At the HSE06-D3//r²SCAN+rVV10 level, Cl$_2$ adsorbed on bare bixbyite-structured In$_2$O$_3$(111) (coverage 0.56 per nm², reacted: split into Cl (on O) and Cl (on In), 1 Cl-Cl bond opened) (remark: not checked against measurements; other products may be lower) shows a reactive adsorption energy from the gas (negative if exothermic) of -2.04 eV.
According to r²SCAN+rVV10, Pt(MeCp)Me3 adsorbed on bare GaN(10-10) (coverage 1.01 per nm², reacted: split into PtC8H13 (on Ga and N) and CH3 (on Ga), 4 Pt-C bonds opened) (remark: not checked against measurements; other products may be lower) has a reactive adsorption energy from the gas (negative if exothermic) of -2.64 eV.
At the r²SCAN+rVV10 level, OH on GaAs(100) (2×2) with As dimers each bearing a single H (coverage 0.78 per nm², reacted: OH2 (with H from the surface, unbound)) (remark: not checked against measurements; other products may be lower) shows a reactive adsorption energy from the gas (negative if exothermic) of -2.51 eV.
At the rev-vdW-DF2//r²SCAN+rVV10 level, Si2Cl6 adsorbed on bare wurtzite ZnO(10-10) (coverage 0.75 per nm², reacted: split into Si2Cl5 (on O and Zn) and Cl (on Zn), 1 Si-Cl bond opened) (remark: not checked against measurements; other products may be lower) shows a reactive adsorption energy from the gas (negative if exothermic) of -3.35 eV.
At the rev-vdW-DF2//r²SCAN+rVV10 level, Zr(NMe2)4 adsorbed on fluorinated anatase TiO2(101), with 5.2 terminal F and 5.2 bridging F per nm² (coverage 0.86 per nm², reacted: ZrC8H24N4F (with F from the surface, on F and Ti)) (remark: not checked against measurements; other products may be lower) shows a reactive adsorption energy from the gas (negative if exothermic) of -1.74 eV.
According to ωB97M-V//r²SCAN+rVV10, Cl$_2$ on clean AlN(10-10) (coverage 1.08 per nm², reacted: split into Cl (on Al) and Cl (on N), 1 Cl-Cl bond opened) (remark: not checked against measurements; other products may be lower) has a reactive adsorption energy from the gas (negative if exothermic) of -3.73 eV.